Simulation summary

TaVMoFe (F-43m); r2SCAN meta-GGA; density of states at the Fermi energy: 0.57 per eV per atom
tetragonal SrIr$_4$Ga$_2$Ge$_4$ (I$\bar{4}$2m); r2SCAN meta-GGA; ΔE$_f$: -0.56 eV atom⁻¹
Mn3FeRh4 (Pmmm); r2SCAN meta-GGA; atomic volume: 13.9 Å3/atom
monoclinic La$_6$GeAs$_5$ (C2/m); r2SCAN+rVV10; lightness (L*): 62; CIE a*: 2; CIE b*: 1; CIE 1976 a,b chroma: 2
tetragonal Ba$_4$TaP$_4$ (P4$_2$/nmc); r2SCAN meta-GGA; mean Ba spin moment together with the spin it induces in its surroundings: 0.20 μ_B; mean Ta spin moment together with the spin it induces in its surroundings: 0.14 μ_B
Sr6Ag2Al (Fmmm); r2SCAN meta-GGA; elastic stiffness constant C$_{44}$: 11.8 GPa; elastic stiffness constant C$_{55}$: 19.1 GPa; elastic stiffness constant C$_{66}$: 11.8 GPa
monoclinic C$_8$H$_4$Cl$_2$N$_2$ (C2/c); r2SCAN+rVV10; mean atoms-in-molecules (AIM) basin volume for C: 9.4 Å3; mean atoms-in-molecules (AIM) basin volume for H: 6.3 Å3; mean atoms-in-molecules (AIM) basin volume for N: 15.2 Å3; mean atoms-in-molecules (AIM) basin volume for Cl: 28.7 Å3
tetragonal Sc$_2$ZrZn$_5$ (I4/mmm); r2SCAN meta-GGA; calculated bandgap energy: 0.00 eV
hexagonal Ba$_2$Pd$_7$Al$_{12}$ (P$\bar{6}$); r2SCAN meta-GGA; interband part of Im ε(ω) at a photon energy of 0.5 eV: 72; interband part of Im ε(ω) at a photon energy of 0.75 eV: 43; interband part of Im ε(ω) at a photon energy of 1 eV: 36; interband part of Im ε(ω) at a photon energy of 1.25 eV: 27; interband part of Im ε(ω) at a photon energy of 1.5 eV: 22; interband part of Im ε(ω) at a photon energy of 2 eV: 17
DyNiAl (P-62m); r2SCAN meta-GGA; free-carrier plasma frequency: 3.79 eV; Fermi velocity v$_F$ (rms): 3.50 ×10⁵ m/s; figure of merit ρ$_{0λ}$: 13.0 ×10⁻¹⁶ Ω m²; min. plasma freq.: 2.85 eV; max. plasma freq.: 5.18 eV; product of bulk resistivity and mean free path (ρ$_{0λ}$) along the optimal axis: 7.32 ×10⁻¹⁶ Ω m²
orthorhombic CsAgSe$_4$ (P2$_1$2$_1$2$_1$); r2SCAN+rVV10; mean atoms-in-molecules (AIM) basin volume for Cs: 36.1 Å3; mean atoms-in-molecules (AIM) basin volume for Ag: 22.1 Å3; mean atoms-in-molecules (AIM) basin volume for Se: 30.4 Å3
tetragonal YSc$_2$MgC (P4/mmm); r2SCAN meta-GGA; unscreened Drude plasma energy: 2.32 eV; minimum principal-axis bare plasma energy ħω_p,min: 1.51 eV; lowest plasmon energy ħω_pl: 12.52 eV; percentage of solar radiation absorbed by an opaque slab: 53 %; daylight transmittance of a 10 nm film: 27 %; width of the hyperbolic region: 0.00 eV